DFT results

Q: What does r²SCAN+rVV10 give for NbPt3S8 [C2/m]?
A: The density of states N(E) averaged over approximately E_F ± 0.4 eV is 0.250 states/eV per atom.

Q: What does EAM (force field) give for Ti₇Co [Pm3̄, cubic]?
A: The isotropic shear modulus μ (Hill approximation) is 21.33 GPa, the VRH-averaged elastic modulus E is 59.80 GPa, the elastic constant C11 is 207.4 GPa, the elastic constant C12 is 47.87 GPa, the elastic constant C44 is 4.89 GPa and the Voigt-Reuss-Hill Poisson ratio ν_VRH is 0.401.

Q: What does BLYP give for MoWB [P4/mbm, tetragonal]?
A: The ΔE_f is -0.23 eV/atom.

Task: estimate the HSE06 result for SnZrO3 [Amm2] (+1% biaxial strain in the (010) plane, other dimensions held).
Answer: calculated lowest direct band-gap energy E_dir 3.464 eV, hole conductivity effective mass (directional harmonic mean) 0.571 m₀, strain energy E_s 1.952 meV/atom and mean in-plane normal stress in the tension-positive convention 2.536 GPa

Task: estimate the PBEsol result for CaAlBr6 [Fm-3m].
Answer: volume per atom 37.2 Å3/atom

Task: estimate the SevenNet-l3i5 (machine-learned potential) result for AgIn₅ [I4/mcm, tetragonal].
Answer: incompressibility 38 GPa

Q: What does PET-OMat-S (machine-learned potential) give for YSc₅SiSe₃S₂ [Cm, monoclinic]?
A: The ΔE_f is -1.60 eV/atom.

Task: estimate the r²SCAN result for Mo₂GaC MAX phase [P6₃/mmc, hexagonal].
Answer: density of states N(E) averaged over approximately E_F ± 0.2 eV 0.532 states/eV per atom

Q: What does OFR2 give for AgMnTe₂ [R3m, rhombohedral] (remark: not the ground state)?
A: The net spin moment is 1.00 μB/atom.

Task: estimate the r²SCAN+SOC result for TaW₂Mo₃ [I4/mmm, tetragonal].
Answer: density of states N(E) averaged over approximately E_F ± 0.4 eV 0.425 states/eV per atom

Task: estimate the HSE06+D3 result for C₃H₇PO₂ [P1̄, triclinic].
Answer: volume per atom 10.6 Å3/atom

Task: estimate the r²SCAN result for BaMgSi [P6₃/mmc, hexagonal] (remark: doubtful: the gap is so narrow that the bands may be crossed or inverted).
Answer: calculated lowest direct band-gap energy E_dir 0.309 eV

Task: estimate the LDA result for PtAgCuAl [Pmmm, orthorhombic] (biaxial ε_∥ = -1.6%, (001) plane).
Answer: volume per atom 13.7 Å3/atom

Task: estimate the r²SCAN result for AgVF6 [R-3].
Answer: ΔE_f -2.56 eV/atom

Q: What does LDA give for Y₂Cu₂Se [P6̄m2, hexagonal]?
A: The density of states N(E) averaged over approximately E_F ± 0.2 eV is 0.584 states/eV per atom.

Q: What does PBEsol+D3(BJ) give for CsICl₆ [R3̄, rhombohedral] (biaxial ε_∥ = -3%, (0001) plane)?
A: The strain energy E_s is 7.890 meV/atom and the mean in-plane normal stress in the tension-positive convention is -1.721 GPa.

Q: What does MS2 give for In₂GaP₂As [Immm, orthorhombic]?
A: The calculated E_gap is 0.00 eV.

Q: What does r²SCAN give for pavonite (AgBi₃S₅)?
A: The shortest S–neighbor distance in the first coordination shell is 2.545 angstrom and the d_max from S to its first coordination shell is 3.028 angstrom.

Q: What does PET-OMat-S (machine-learned potential) give for Co5WSi4 [P4/mmm]?
A: The lowest Γ-point phonon frequency excluding acoustic modes (imaginary reported as negative) is 67.11 cm-1.

Q: What does PET-MAD-S 1.6 (machine-learned potential) give for KZn₂F₅ [Immm, orthorhombic] (remark: without LO-TO splitting)?
A: The ω_max(Γ) is 472 cm-1.

Q: What does r²SCAN give for Ta₂Ni₃ [P4/nmm, tetragonal] (biaxial ε_∥ = -1%, (001) plane)?
A: The cell parameter a is 3.114 angstrom, the c is 13.74 angstrom, the density ρ is 13.41 g/cc, the avg. NN distance r_NN is 2.566 angstrom, the shortest Ni–neighbor distance in the first coordination shell is 2.563 angstrom and the d_max from Ni to its first coordination shell is 2.648 angstrom.

Q: What does PBEsol give for MgZrIrCo [P4₂/mmc, tetragonal]?
A: The density of states N(E) averaged over approximately E_F ± 0.4 eV is 0.386 states/eV per atom.

Task: estimate the HSE06 result for Ba₃Mg₂Cu₂As₄ [P3̄m1, trigonal].
Answer: calculated lowest direct band-gap energy E_dir 1.253 eV and hole conductivity effective mass (directional harmonic mean) 0.190 m₀

Q: What does DD-RSH-CAM give for B8P6SbAs [Amm2]?
A: The calculated lowest direct band-gap energy E_dir is 1.800 eV.